{"formula": "V4BaCs2O12", "sg": "P4/mmm, No. 123", "xc": "PBE+U", "net spin moment [Bohr magnetons per atom]": 0.00}
{"formula": "Mo3WSe3S3Te2", "sg": "Pm, No. 6", "case": "+3% biaxial strain in the (001) plane", "xc": "HSE06@PBE", "theoretical band gap [eV]": 0.64}
{"formula": "Pb3BrI5", "sg": "P3m1, No. 156", "xc": "DFT-LDA", "harmonic mean of the directional hole effective masses [m_0]": 0.743, "isotropic shear modulus μ (Hill approximation) [GPa]": 7.10, "isotropic Young's modulus in the Voigt–Reuss–Hill (VRH) scheme [GPa]": 18.68, "elastic stiffness constant C11 [GPa]": 28.13, "elastic stiffness constant C12 [GPa]": 12.42}
{"formula": "AlGaIn2N4", "sg": "Aem2, No. 39", "xc": "DFT (PBE)", "atomic volume [Å³ per atom]": 13.4}
{"formula": "YIn3Sc4N8", "sg": "Pm, No. 6", "case": "+0.8% biaxial strain in the (001) plane", "xc": "r2SCAN meta-GGA", "atomic volume [Å³ per atom]": 12.5}
{"formula": "lead metaantimonate", "sg": "P-31m, No. 162", "case": "+2.4% biaxial strain in the (10-10) plane", "xc": "DFT (PBEsol)", "remark": "without LO-TO splitting", "highest-frequency Γ mode without LO–TO splitting [cm^-1]": 620}
{"formula": "Zn2Hg3BeSe6", "sg": "Cm, No. 8", "xc": "DFT (PBEsol)", "atomic volume [Å³ per atom]": 24.6}
{"formula": "Pb2SnS3", "sg": "Immm, No. 71", "case": "+1.5% biaxial strain in the (001) plane", "xc": "WC", "elastic strain energy [meV/atom]": 3.673, "mean in-plane normal stress in the tension-positive convention [GPa]": 1.587}
{"formula": "TiWO4", "sg": "Pmmm, No. 47", "case": "+1.5% biaxial strain in the (100) plane", "xc": "r2SCAN meta-GGA", "lattice parameter along the a axis [Å]": 2.822, "b-axis length [Å]": 6.860, "c-axis length [Å]": 6.876, "crystal density [g/cm³]": 7.378, "average nearest-neighbour interatomic distance [Å]": 1.979, "minimum first-shell distance around W [Å]": 1.960}
{"formula": "rocksalt cadmium sulfide", "measured": "CdS (wurtzite, P63mc): band gap 2.42 eV (at Γ)", "xc": "r2SCAN meta-GGA", "theoretical band gap [eV]": 0.73}
{"formula": "Sc2SeTe2", "sg": "R3m", "xc": "MACE-MPA-0+D3(BJ) (machine-learned potential)", "heat of formation [eV/atom]": -1.33}
{"formula": "IrCo3GeSi3", "sg": "R3", "xc": "r2SCAN meta-GGA", "lowest Γ-point phonon frequency excluding acoustic modes (imaginary reported as negative) [cm^-1]": 135.4}